Calculated properties

Task: estimate the DD-r²SCAN result for a pair made of substitutional B on the Si site and substitutional O on the N site (B_Si–O_N) in β-silicon nitride (on the N site with 3 Si neighbours at a mean 1.74 Å, net spin 1 μB at charge -1 and 0 μB at charge -2, in a metastable form at charge -2) (remark: one charge is never the lowest (negative U); the pair isn't bound at some charges; such values missed their lab check).
Answer: relaxation energy (charge -1, from the geometry of charge -2) 1.92 eV, Huang Rhys factor (charge -1, from the geometry of charge -2) 33, effective phonon energy (charge -1, along the -1/-2 configuration coordinate) 54 meV, relaxation energy (charge -2, from the geometry of charge -1) 1.41 eV, Huang Rhys factor (charge -2, from the geometry of charge -1) 22 and effective phonon energy (charge -2, along the -1/-2 configuration coordinate) 60 meV

Task: estimate the r2SCAN result for substitutional Bi on the B site (Bi_B) in cubic boron arsenide (F-43m) (net spin 1 μB at charge +1 and 0 μB at charge 0) (remark: this method missed its lab check).
Answer: transition level above valence band (+1/0) 0.76 eV and transition level below conduction band (+1/0) 0.61 eV

Q: What does r2SCAN give for an unsupported 1.1-nm-thick nanosheet with (100) faces, made of tantalum nitride (TaN) (Fm-3m) (5 atomic layers, 300 K, current along [001]) (remark: not checked against measurements)?
A: The ballistic conductance per width is 14.5 G₀/nm, the ballistic conductance per cross-sectional area is 1.02 ×10¹⁵ S/m², the ratio to the bulk's ballistic conductance per area is 0.688 and the ratio to the bulk's conductivity (at the same constant relaxation time) is 0.489.

Q: What does HSE06 give for Mn migration by the interstitial mechanism in zinc-blende GaP (F-43m) (path: the lowest for long-range travel, charge +2) (remark: not checked against measurements)?
A: The lowest principal value of the saddle's elastic dipole less the ground state's orientation average (positive if it expands the crystal) is -1.0 eV, the middle principal value of the saddle's elastic dipole less the ground state's orientation average (positive if it expands the crystal) is 3.2 eV and the highest principal value of the saddle's elastic dipole less the ground state's orientation average (positive if it expands the crystal) is 3.2 eV.

Task: estimate the HSE06 ΔSCF on r²SCAN geometries result for the nearest metal to an H on metal at interstitial H (charge -1) in amorphous indium gallium zinc oxide with an atomic ratio of In:Ga:Zn = 3:2:1 (remark: not checked against measurements; a learned potential made the glass; some sites include a lasting rearrangement of the glass; most sites probably have a lower form).
Answer: scatter (1σ) of the core-level Ga 2p binding-energy shift (over 9 sites where that is Ga) 0.15 eV and scatter (1σ) of the core-level Zn 2p binding-energy shift (over 7 sites where that is Zn) 0.21 eV

Task: estimate the PBEsol result for silicon carbide (SiC) (F-43m) (under a constant hydrostatic tension of 2 GPa, in tension along [100], other stresses relaxed, stress and strain counted from the hydrostatic state) (remark: not checked against measurements).
Answer: ideal tensile strength (first peak of the true stress) 89.1 GPa and engineering tensile strain at the peak stress 32.5 %

Task: estimate the rev-vdW-DF2 result for the band of the bend of SiH bonded to three Si (4 modes per cell) at the reacting site after the step Si-H* + CoCp2 → Si-C5H5* + CoH(C5H5) on H-saturated Si(100)-2×1 (two H per dimer, one on each Si) (1.2 nm² cell) (remark: the product may have lower forms).
Answer: harmonic wavenumber (intensity-weighted mean) 600 cm-1

Q: What does HSE06 on r²SCAN geometries give for an In atom (bonded to 6 O at 2.11 to 2.55 Å) in amorphous ternary oxide containing indium and zinc in a mole ratio of 2 to 1 (defect-free, quenched sample 3) (remark: such values missed their lab check, which had only other elements; a learned potential made the glass)?
A: The quadrupole coupling C_Q of ¹¹⁵In is -225 MHz.

Task: estimate the PBEsol on r²SCAN geometries result for the recoil ejection of HfCl2 from the surface of amorphous HfO2 with 6.7 OH per nm², then modified (added HCl: 5.0 per nm²) (kick along the outward normal to the group HfCl2 as a whole, which has 4 Hf-O and 1 Hf-Cl bonds to the surface and whose Hf lies 1.85 Å below the highest atom, 1.19 nm² cell at 0 K) (remark: not checked against measurements; a learned potential made the glass).
Answer: frozen-atom removal energy (to take neutral HfCl2 far away with every atom frozen) 15.82 eV

Q: What does HISS give for a pair made of substitutional O on the As site and a Ga vacancy (O_As–V_Ga) in ZB gallium arsenide (net spin 1 μB at charge -1 and 0 μB at charge -2) (remark: such values missed their lab check)?
A: The relaxation energy (charge -1, from the geometry of charge -2) is 0.24 eV, the Huang Rhys factor (charge -1, from the geometry of charge -2) is 18, the effective phonon energy (charge -1, along the -1/-2 configuration coordinate) is 12 meV, the relaxation energy (charge -2, from the geometry of charge -1) is 0.37 eV, the Huang Rhys factor (charge -2, from the geometry of charge -1) is 26 and the effective phonon energy (charge -2, along the -1/-2 configuration coordinate) is 14 meV.

Task: estimate the rev-vdW-DF2 + harmonic transition-state theory result for migration of the N atom deeper into Rh at its (100) surface (the most weakly bound atom of an adsorbed layer of 5.2 N atoms/nm² (3 per cell), with the others left on the surface, from its most stable site on the surface to that up to 2.15 Å deep) (remark: not checked against measurements).
Answer: log10 of the rate constant in s⁻¹ (200 °C) -3.5, log10 of the rate constant in s⁻¹ (300 °C) -0.7 and log10 of the rate constant in s⁻¹ (400 °C) 1.3

Task: estimate the LAK on r²SCAN geometries result for a Ga atom (bonded to 4 O; 2.98 Å from the defect) at two interstitial H from a split H2 (charge 0; as one H on metal and a hydroxyl; the metals nearest to either H are In at 1.9 Å, Zn at 2.4 Å, Zn at 2.4 Å, Zn at 2.5 Å and Zn at 2.5 Å) in amorphous In-Ga-Zn oxide (In:Ga:Zn = 2:1:2) (remark: such values missed their lab check; a learned potential made the glass).
Answer: quadrupole coupling C_Q of ⁷¹Ga 21.0 MHz

Q: What does r2SCAN give for an O atom (bonded to 4 In; 3.24 Å from the defect) at interstitial H (charge +1; as a hydroxyl; nearest metals In at 2.7 Å, In at 2.7 Å, In at 2.7 Å, In at 3.2 Å and In at 3.8 Å) in amorphous In2O3 (remark: not checked against measurements; a learned potential made the glass; the structure isn't a minimum in HSE06; without the cell's charged background, about 0.2 eV higher per unit of positive charge; with the core hole its sign may differ)?
A: The initial-state O 1s binding-energy shift (relative to its element's mean in the defect-free film) is 0.18 eV and the initial-state O 1s binding-energy shift (relative to the same atom without the defect) is 0.08 eV.

Q: What does ωB97M-V//r²SCAN+rVV10 give for the reaction GaCl3(CO)* + CO(g) → GaCl3(CO)2* at a top Ga atom (originally bonded to 3 O) on clean (010) facet of β-Ga2O3 (1.37 nm² cell) (remark: not checked against measurements; a state may be metastable; the surface is metastable, as it has a lower form)?
A: The reaction energy of the ligand's uptake is 0.25 eV.

Q: What does rev-vdW-DF2 give for the reaction Co(tmeda)Cl2* → Co(CH3N(CH2)CH2CH2N(CH3)CH3)Cl2* + H* on Co/Si-terminated CoSi(100) precovered with 5.1 CH3 per nm² (1.56 nm² cell, tmeda: tetramethylethylenediamine) (remark: this method missed its lab check on clean surfaces' barriers; the barrier may be too low, as DFT didn't follow the whole path)?
A: The activation barrier from the adsorbed reactant is 1.68 eV and the energy of the transition state relative to the gas-phase reactant is -0.26 eV.

Q: What does RPBE-D3(0) on r²SCAN+rVV10 geometries give for one Si atom on free-standing monolayer h-BN with a four-atom hole (one B and its three neighbours) (remark: barely checked against measurements)?
A: The binding energy (at its deepest site, against the free atom, positive if bound) is 2.41 eV and the energy relative to an adatom on the pristine sheet (at its deepest site) is -1.76 eV.

Task: estimate the HSE06 result for a pair made of substitutional B on the Mg site and substitutional N on the O site (B_Mg–N_O) in B1 magnesium oxide (charge -1, spin 1/2, about Cs symmetry, nucleus: B with 1 N at 1.42 Å, 1 O at 1.50 Å and 1 Mg at 2.38 Å, part of the defect and with the most spin) (remark: this charge is never the stable one).
Answer: quadrupole coupling eQVzz/h of ¹¹B 3.51 MHz, field-gradient asymmetry η 0.80, net spin on the atom (in its Voronoi cell) 0.665 electrons, net s spin on the atom (in its PAW sphere) 0.150 electrons and net p spin on the atom (in its PAW sphere) 0.255 electrons

Task: estimate the HSE06 result for a Si dangling bond (backed by three N) with added Br near the interface of Si3N4 on the polar faces of GaN (1.0 Å into the amorphous Si3N4 from interface 2, the N face, (000-1), of GaN against Si3N4) (remark: one site in one model; the defect moves or rebonds away from this site).
Answer: net spin moment (charge state 0) 0.00 μB, length of the Br atom's shortest bond, to Si (charge state 0) 2.192 Å and intrinsic atomic orbital (IAO) charge of the Br atom (charge state 0) -0.16 e

Q: What does HSE06 give for a pair made of substitutional Ga on the Sn site and substitutional Nb on the Sn site (Ga_Sn–Nb_Sn) in rutile tin dioxide (charge +1, spin 1/2, about Cs symmetry)?
A: The net spin on all the Ga atoms is -0.01 electrons, the net spin on all the Nb atoms is 0.00 electrons, the net spin on all the O atoms is 1.02 electrons and the net spin on all the Sn atoms is -0.01 electrons.

Q: What does r2SCAN give for an O atom (bonded to 1 In and 2 Ga; 2.68 Å from the defect) at interstitial H (charge +1; as a hydroxyl; nearest metals Ga at 2.2 Å, Zn at 2.4 Å, Zn at 2.4 Å, Zn at 2.5 Å and In at 2.7 Å) in amorphous InGaZnO4 (cooled at 3 K/ps) (remark: not checked against measurements; a learned potential made the glass; without the cell's charged background, about 0.2 eV higher per unit of positive charge; with the core hole its sign may differ)?
A: The initial-state O 1s binding-energy shift (relative to its element's mean in the defect-free film) is 0.57 eV and the initial-state O 1s binding-energy shift (relative to the same atom without the defect) is 0.11 eV.

Q: What does HSE06 on r²SCAN geometries give for an O atom (bonded to 1 In, 1 Ga and 2 Zn; 2.89 Å from the defect) at an O vacancy holding one H (charge +1; as H on metal; the missing O was bonded to 3 In and 1 Zn; nearest metals In at 2.0 Å, Zn at 2.3 Å, In at 2.4 Å, In at 2.5 Å and Zn at 2.8 Å) in amorphous indium gallium zinc oxide with an atomic ratio of In:Ga:Zn = 2:1:3 (remark: such values missed their lab check; a learned potential made the glass)?
A: The quadrupole coupling C_Q of ¹⁷O is -2.50 MHz.

Task: estimate the result of a mean-field microkinetic model on rev-vdW-DF2 (worse than guessing on published processes) for thermal ALD W on W(110), pulse sequence WF6 → CH3CH2I → H2 (doses: 10 Pa for 2 s then 100 Pa for 10 s then 100 Pa for 10 s, with 5 s purges) (remark: this model missed its lab check; no growth of W, with solid WC favoured; that may be false, as this functional puts deposition too far uphill).
Answer: net W growth per cycle (100 °C) 0.00 atoms/nm², net W growth per cycle (200 °C) 0.00 atoms/nm², net W growth per cycle (300 °C) 0.00 atoms/nm² and net W growth per cycle (400 °C) 0.00 atoms/nm²

Task: estimate the r2SCAN result for CdTe (F-43m) (in tension along [221], other stresses relaxed).
Answer: volume change (at 15% tensile strain) 3.7 %, volume change (at 17.5% tensile strain) 3.6 %, volume change (at 20% tensile strain) 2.4 %, volume change (at 22.5% tensile strain) 0.7 % and volume change (at 25% tensile strain) -1.9 %

Q: What does r²SCAN on r²SCAN+rVV10 geometries give for a Ti atom (in Cl3Ti; bonded to 3 Cl, and to 2 Ge of the surface) of the adsorbed product of the step TiCl4 → TiCl3* + Cl* on bare Ge(100) slab with p(2×2) dimer buckling (coverage 0.78 per nm²) (remark: the product may have lower forms)?
A: The Bader charge of Ti (ground state) is 1.73 e.

Q: What does HSE06//r²SCAN+rVV10 give for the removal of one surface atom as GaF3(g) on GaN(10-10), with one F on each top Ga and one H on each top N, after replacing 4.1 N per nm² by 3 F each (0.99 nm² cell) (remark: not checked against measurements; an upper bound)?
A: The removal energy (at the easiest site found, with any ligands taken from the surface) is 1.63 eV.

Task: estimate the HSE06 result for tetragonal (P42/nmc) Hf0.5Zr0.5O2 co-doped with 6.25 at.% Si and 6.25 at.% Ce (cation basis) (stress-free, one quasi-random Hf14Zr14Si2Ce2O64 cell) (remark: not checked against measurements; the tetragonal cell is distorted, and is tetragonal only on average).
Answer: shortest edge of the pseudocubic cell 5.061 Å, middle edge of the pseudocubic cell 5.085 Å and longest edge of the pseudocubic cell 5.268 Å

Q: What does r2SCAN give for N_O in amorphous In-Ga oxide (In:Ga = 1:5) (at an O site originally bonded to Ga at 1.84 Å, Ga at 1.91 Å, Ga at 1.95 Å) (remark: a learned potential made the glass; not checked against measurements, and a related check on crystals missed; the RPA puts such levels lower in energy; one site in one model)?
A: The transition level below conduction band (+1/-1) is 1.19 eV.

Q: What does HISS give for a Si dangling bond (backed by two O and one Si) with added Br near the interface of SiO2 on Si(001) (model 2) (0.9 Å into the amorphous SiO2 from interface 1) (remark: one site in one model; the defect moves or rebonds away from this site; the site was built around H, so may be tight; a lower structure may be missing; its depth differs with its charge; not checked against measurements)?
A: The binding energy (positive if bound) relative to a free Br atom (Fermi level at the VBM of Si) is 1.64 eV, the binding energy (positive if bound) relative to a free Br atom (Fermi level at mid-gap of Si) is 2.35 eV and the binding energy (positive if bound) relative to a free Br atom (Fermi level at the CBM of Si) is 3.05 eV.

Task: estimate the LC-ωPBE-D3(BJ)/SMD//B3LYP-D4 result for the Ge-Ge bond oxidation by aqueous H2O2 in wet etching of germanium (modeled as a GeH2(GeH3)-GeH3 cluster) (1 further explicit water, etchant at 1 mol/L, one-step oxidation) (remark: this method missed its lab check).
Answer: Gibbs energy of the reactant complex relative to the separated reactants (25 °C) 29.2 kJ/mol, Gibbs energy of the transition state relative to the separated reactants (2 Ge-O bonds form, Ge-Ge breaks and O-O breaks, 25 °C) 204.9 kJ/mol and Gibbs energy of the product complex relative to the separated reactants (25 °C) -326.6 kJ/mol

Task: estimate the vdW-DF2 result for NO(ads) on clean Cu(100) (coverage 0.99 per nm², intact).
Answer: shortest bond from adsorbate N to surface Cu 2.22 Å

Task: estimate the ωB97X-D3(BJ) result for the ligand-exchange pathway from NbH2F3 + BH3 to NbH3F2 + BH2F in the gas phase.
Answer: Nb-F distance (reacting bond in the first reactant) 1.86 Å, Nb-F Mayer bond order (reacting bond in the first reactant) 0.97, Hirshfeld charge on the Nb in the first reactant 0.95 e, B-H distance (reacting bond in the second reactant) 1.20 Å, B-H Mayer bond order (reacting bond in the second reactant) 0.98 and Hirshfeld charge on the B in the second reactant 0.18 e

Task: estimate the PBEsol result for Cr on Ta's site at the 1/2⟨111⟩ edge dislocation in Ta (Im-3m) (Burgers vector 1/2⟨111⟩, line along ⟨112⟩, glide plane (110), one defect per 8.0 Å of line) (remark: the same calculation in r2SCAN missed its lab check).
Answer: binding energy to the dislocation (positive if they attract) 0.62 eV